PtTaSe4 (space group P2/m, No. 10) by optB88-vdW -> formation enthalpy -0.50 eV atom⁻¹
Ga2InSc2La2N7 (space group Imm2, No. 44) by PET-OMAD-S (machine-learned potential) -> formation enthalpy -0.81 eV atom⁻¹
Hf4SO7 (space group P1, No. 1) by DFT-LDA -> formation enthalpy -3.61 eV atom⁻¹
ordered TiTe1.5S0.5, 2D form by DFT (PBEsol) -> formation enthalpy -0.74 eV atom⁻¹
SnCdTe2 (space group P-6m2) by rev-vdW-DF2 (remark: doubtful: it includes the strain energy of another functional's geometry) -> formation enthalpy -0.17 eV atom⁻¹
TiWO4 (space group Pnc2, No. 30) by DFT (PBEsol) -> formation enthalpy -2.48 eV atom⁻¹
AlHgGd (space group P63/mmc, No. 194) by DFT (PBE) -> formation enthalpy -0.46 eV atom⁻¹
MgZnHf2O6 (space group R3) by DFT (PBE) (remark: doubtful: it includes the strain energy of another functional's geometry) -> formation enthalpy -2.81 eV atom⁻¹
ordered InP0.25As0.75 (space group Cm, No. 8) by DFT (PBE) -> formation enthalpy -0.23 eV atom⁻¹
HgCaCl4 (space group P-4m2, No. 115) by PBE+D3(BJ) -> formation enthalpy -1.54 eV atom⁻¹
WTiCrN3 (space group P-3m1, No. 164) by DFT (PBEsol) -> formation enthalpy -0.86 eV atom⁻¹
CrTi3ZrN5 (space group I4mm) by r2SCAN meta-GGA (remark: doubtful: it includes the strain energy of another functional's geometry) -> formation enthalpy -1.66 eV atom⁻¹
CdPb2SSe2 (space group Immm, No. 71) by DFT (PBEsol) -> formation enthalpy -0.51 eV atom⁻¹
VHfO4 (space group Pc, No. 7) by DFT-LDA (remark: doubtful: it includes the strain energy of another functional's geometry) -> formation enthalpy -3.30 eV atom⁻¹
BiSbSeTe2 (space group C2/m, No. 12) by DFT-LDA -> formation enthalpy -0.25 eV atom⁻¹
Al3LiNi12 (space group P4/mmm, No. 123) by PET-OMat-S (machine-learned potential) -> formation enthalpy -0.31 eV atom⁻¹
WSeTe (space group P63mc, No. 186) by r2SCAN meta-GGA (remark: doubtful: it includes the strain energy of another functional's geometry) -> formation enthalpy -0.31 eV atom⁻¹
Na2Ta2P3Cl3 (space group Amm2) by r2SCAN meta-GGA (remark: doubtful: it includes the strain energy of another functional's geometry) -> formation enthalpy -0.66 eV atom⁻¹
ZrSi3 (space group I4/mmm, No. 139) by PET-MAD-S 1.6 (machine-learned potential) -> formation enthalpy -0.19 eV atom⁻¹
D022 Al3Ta by DFT (PBE) -> formation enthalpy -0.32 eV atom⁻¹ [observed: formation enthalpy = -26.1 kcal/mol (298 K)]
ReVS4 (space group P-6m2, No. 187) by PBE+D3(BJ) -> formation enthalpy -0.71 eV atom⁻¹
MgB12C2 (space group R-3m, No. 166) by PET-OMAD-S (machine-learned potential) -> formation enthalpy -0.03 eV atom⁻¹
Li3SbO4 (space group P-43m, No. 215) by PBEsol+D3(BJ) -> formation enthalpy -1.36 eV atom⁻¹
ordered Hf0.5Zr0.5N (space group P-6m2, No. 187) by PET-OMat-S (machine-learned potential) -> formation enthalpy -1.77 eV atom⁻¹